Computed values

formula  space group  theory  remark  result
NiSnO2  P63/mmc  HSE06 hybrid DFT  not the ground state  bulk modulus 147 GPa
cubic ZrAgZn2  Fm-3m  DFT-LDA  without LO-TO splitting  top optical phonon 232 cm⁻¹
monoclinic CrCuTe4  P2/m  DFT (PBEsol)  -  energy of formation -0.08 eV per atom
tetragonal Sc2HfAlN  P4/mmm  DFT (PBEsol)  -  elastic constant C33 307.8 GPa; elastic constant C44 84.54 GPa; Drude plasma energy (mean over directions) 3.962 eV; Drude plasma energy (in the basal plane) 3.925 eV; Drude plasma energy (along c) 4.034 eV; resistivity times mean free path, ρλ (mean over directions) 14.18 10⁻¹⁶ Ω m²